crystal & functional & remark & result \\
\hline
Zr$_{23}$Si$_{8.7}$Hf$_{1.7}$O$_{66.7}$ glass & r2SCAN+rVV10 & a learned potential made the glass & mean Born charge (Hf) 5.12 e; mean Born charge (O) -2.34 e; mean Born charge (Si) 3.62 e; mean Born charge (Zr) 5.05 e \\
amorphous Ge7Se55Te38 & r2SCAN+rVV10 & a learned potential made the glass & mean Born charge (Ge) 2.53 e; mean Born charge (Se) -0.78 e; mean Born charge (Te) 0.66 e \\
Si$_{22.4}$B$_{13.1}$O$_{64.5}$ glass & r2SCAN+rVV10 & a learned potential made the glass & mean Born charge (B) 2.22 e; mean Born charge (O) -1.57 e; mean Born charge (Si) 3.21 e \\
Al$_{19.7}$La$_{11.8}$Y$_{5.1}$Ti$_{2.8}$O$_{60.6}$ glass & r2SCAN+rVV10 & a learned potential made the glass & mean Born charge (Al) 2.69 e; mean Born charge (La) 4.04 e; mean Born charge (O) -2.16 e; mean Born charge (Ti) 4.11 e; mean Born charge (Y) 3.67 e \\
Zr$_{30}$Ge$_{1.7}$Hf$_{1.7}$O$_{66.7}$ glass & r2SCAN+rVV10 & a learned potential made the glass & mean Born charge (Ge) 3.90 e; mean Born charge (Hf) 4.92 e; mean Born charge (O) -2.55 e; mean Born charge (Zr) 5.17 e \\
Zr$_{22.8}$Al$_{7.6}$Ti$_{4.2}$O$_{65.4}$ glass & r2SCAN+rVV10 & a learned potential made the glass & mean Born charge (Al) 3.11 e; mean Born charge (O) -2.46 e; mean Born charge (Ti) 4.73 e; mean Born charge (Zr) 5.12 e \\
amorphous As36S33Se31 & r2SCAN+rVV10 & a learned potential made the glass & mean Born charge (As) 1.91 e; mean Born charge (S) -1.19 e; mean Born charge (Se) -0.99 e \\
Si$_{30}$Zr$_{3.3}$O$_{66.7}$ glass & r2SCAN+rVV10 & a learned potential made the glass; the cells have voids & mean Born charge (O) -1.69 e; mean Born charge (Si) 3.28 e; mean Born charge (Zr) 4.24 e \\
Zn$_{28.1}$In$_{11.6}$Sn$_{4.9}$O$_{55.4}$ glass & r2SCAN+rVV10 & a learned potential made the glass & mean Born charge (In) 3.21 e; mean Born charge (O) -2.11 e; mean Born charge (Sn) 3.94 e; mean Born charge (Zn) 2.15 e \\
Hf$_{19.4}$Ti$_{8.1}$Al$_{3.7}$Si$_{2.7}$O$_{66}$ glass & r2SCAN+rVV10 & a learned potential made the glass & mean Born charge (Al) 3.12 e; mean Born charge (Hf) 5.02 e; mean Born charge (O) -2.37 e; mean Born charge (Si) 3.63 e; mean Born charge (Ti) 4.67 e \\
SiNO glass (atomic ratio Si:N:O = 81:12:7, ρ = 2.475 g/cm³) & r2SCAN+rVV10 & a learned potential made the glass & mean Born charge (N) -3.45 e; mean Born charge (O) -2.55 e; mean Born charge (Si) 0.73 e \\
GePSeS glass (atomic ratio Ge:P:Se:S = 36:7:51:6) & r2SCAN+rVV10 & a learned potential made the glass & mean Born charge (Ge) 2.25 e; mean Born charge (P) 0.06 e; mean Born charge (S) -1.66 e; mean Born charge (Se) -1.40 e \\
Si$_{20.1}$Y$_{13.2}$Ca$_{3.3}$O$_{63.4}$ glass & r2SCAN+rVV10 & a learned potential made the glass & mean Born charge (Ca) 2.43 e; mean Born charge (O) -1.89 e; mean Born charge (Si) 3.15 e; mean Born charge (Y) 3.65 e \\
Hf$_{20.7}$Si$_{8.9}$Ta$_{3.3}$O$_{67.2}$ glass & r2SCAN+rVV10 & a learned potential made the glass & mean Born charge (Hf) 4.80 e; mean Born charge (O) -2.20 e; mean Born charge (Si) 3.55 e; mean Born charge (Ta) 5.32 e \\
amorphous Al81Ta7Hf6La6 oxide & r2SCAN+rVV10 & a learned potential made the glass & mean Born charge (Al) 2.84 e; mean Born charge (Hf) 4.51 e; mean Born charge (La) 4.03 e; mean Born charge (O) -1.98 e; mean Born charge (Ta) 5.17 e \\
amorphous Na34Al31Si20Mg15 oxide & r2SCAN+rVV10 & a learned potential made the glass & mean Born charge (Al) 2.47 e; mean Born charge (Mg) 1.90 e; mean Born charge (Na) 1.06 e; mean Born charge (O) -1.67 e; mean Born charge (Si) 2.88 e \\
amorphous As22Se78 & r2SCAN+rVV10 & a learned potential made the glass & mean Born charge (As) 1.73 e; mean Born charge (Se) -0.49 e \\
Zr–Y–O–N glass (19.8 at.% Zr, 16.9 at.% Y, 60.2 at.% O and 3.2 at.% N) & r2SCAN+rVV10 & a learned potential made the glass & mean Born charge (N) -3.09 e; mean Born charge (O) -2.53 e; mean Born charge (Y) 3.81 e; mean Born charge (Zr) 4.92 e \\
Si$_{21.4}$Ti$_{8.5}$B$_{4.1}$O$_{66}$ glass & r2SCAN+rVV10 & a learned potential made the glass & mean Born charge (B) 2.32 e; mean Born charge (O) -1.77 e; mean Born charge (Si) 3.43 e; mean Born charge (Ti) 3.90 e \\
amorphous B70Ca30 oxide & r2SCAN+rVV10 & a learned potential made the glass & mean Born charge (B) 2.18 e; mean Born charge (Ca) 2.39 e; mean Born charge (O) -1.66 e \\
amorphous Si89Zr11 oxide & r2SCAN+rVV10 & a learned potential made the glass; the cells have voids & mean Born charge (O) -1.70 e; mean Born charge (Si) 3.30 e; mean Born charge (Zr) 4.13 e \\
Si$_{21.4}$La$_{14.3}$O$_{64.3}$ glass & r2SCAN+rVV10 & a learned potential made the glass & mean Born charge (La) 4.01 e; mean Born charge (O) -1.96 e; mean Born charge (Si) 3.22 e \\
Hf$_{30.3}$Te$_{3}$O$_{66.7}$ glass & r2SCAN+rVV10 & a learned potential made the glass & mean Born charge (Hf) 4.97 e; mean Born charge (O) -2.45 e; mean Born charge (Te) 4.20 e \\
Si$_{31.9}$B$_{1.7}$O$_{66.4}$ glass & r2SCAN+rVV10 & a learned potential made the glass & mean Born charge (B) 2.19 e; mean Born charge (O) -1.60 e; mean Born charge (Si) 3.20 e \\